DFT results

[r2SCAN] Pd3AuP8 in R-3, neutral P vacancy (next to 1 Au, 1 P and 2 Pd), supercell of 24 atoms: density of states within about 0.4 eV of the Fermi energy = 0.283 states/eV per atom
[mBEEF] YIn7 in Fm-3m, Tl replacing In (next to 10 In and 2 Y), 1 of 28 replaced: density of states within about 0.4 eV of the Fermi energy = 0.469 states/eV per atom
[HSE06] A15 Cr3Rh, Ni replacing Cr, 1 of 24 replaced (remark: doubtful: the cells may differ in a second way, such as a distortion that only some of them made, so their differences needn't come from the stated change): density of states within about 0.4 eV of the Fermi energy = 0.746 states/eV per atom
[PBEsol] copper(II) sulfide in F-43m: density of states within about 0.4 eV of the Fermi energy = 0.738 states/eV per atom